{"formula": "Ni", "sg": "Fm-3m", "case": "P trapped at a vacancy, ferromagnetic, vacancies in equilibrium, under 1 bar each of PH3 and H2, if no compound forms", "xc": "PBEsol on rescaled RPBE geometries", "remark": "not checked against measurements; beyond the dilute limit, so only a formal value", "log₁₀ c_eq (dissolved P atoms per host atom, T = 100 °C)": 22.1, "log₁₀ c_eq (dissolved P atoms per host atom, T = 400 °C)": 13.0, "log₁₀ c_eq (dissolved P atoms per host atom, T = 800 °C)": 8.9}
{"formula": "Ta2N", "sg": "P-31m", "case": "interstitial P, P takes a site of N and pushes that atom out, under 1 bar each of PH3 and H2, if no compound forms", "xc": "PBEsol on rescaled r²SCAN geometries", "remark": "not checked against measurements; the lowest interstitial has a host atom off its site, which may take a high barrier to reach; in the undisturbed crystal it would dissolve less, bind to vacancies more strongly and perhaps move faster", "log₁₀ c_eq (dissolved P atoms per host atom, T = 100 °C)": -28.6, "log₁₀ c_eq (dissolved P atoms per host atom, T = 400 °C)": -15.7, "log₁₀ c_eq (dissolved P atoms per host atom, T = 800 °C)": -9.6}
{"formula": "NbAl₃ (niobium trialuminide)", "sg": "No. 139", "case": "Pᵢ, under 1 bar of P2, if no compound forms", "xc": "r²SCAN+rVV10 on rescaled r²SCAN geometries", "remark": "not checked against measurements", "log₁₀ c_eq (dissolved P atoms per host atom, T = 100 °C)": -45.9, "log₁₀ c_eq (dissolved P atoms per host atom, T = 400 °C)": -27.5, "log₁₀ c_eq (dissolved P atoms per host atom, T = 800 °C)": -18.8}